1. Sb substituting for Cu in amorphous Cu$_{50}$Zr$_{50}$, unweighted average over sites: r²SCAN (remark: a learned potential made the glass) Bader charge of Sb -1.36 e, Bader volume of Sb 26.2 Å³, magnetic moment of Sb 0 μB, distance from Sb to its nearest atom 2.58 Å